According to transition-state theory with Eckart tunneling on PW6B95-D3(BJ)//ωB97X-D3(BJ), the ligand-exchange pathway from BF3 + BCl3 to BClF2 + BCl2F in the gas phase (remark: not checked against measurements) has a log10 k at 100 °C (high-pressure limit, k in cm³ molecule⁻¹ s⁻¹) of -23.6, a log10 k at 200 °C (high-pressure limit, k in cm³ molecule⁻¹ s⁻¹) of -21.6, a log10 k at 300 °C (high-pressure limit, k in cm³ molecule⁻¹ s⁻¹) of -20.3 and a log10 k at 400 °C (high-pressure limit, k in cm³ molecule⁻¹ s⁻¹) of -19.3.

At the transition-state theory with Eckart tunneling on PBE0-D3(BJ)//ωB97X-D3(BJ) level, the gas-phase reaction WF6 + cyclo[CH2SiH2CH2SiH2] → W(CH2SiH2CH2SiH2F)F5 (second reactant: a molecular model of a carbosilane ring of two Si; surface modeled: a low-k organosilicate) (remark: not checked against measurements) shows a log10 k at 100 °C (high-pressure limit, k in cm³ molecule⁻¹ s⁻¹) of -36.1, a log10 k at 200 °C (high-pressure limit, k in cm³ molecule⁻¹ s⁻¹) of -31.6, a log10 k at 300 °C (high-pressure limit, k in cm³ molecule⁻¹ s⁻¹) of -28.7 and a log10 k at 400 °C (high-pressure limit, k in cm³ molecule⁻¹ s⁻¹) of -26.6.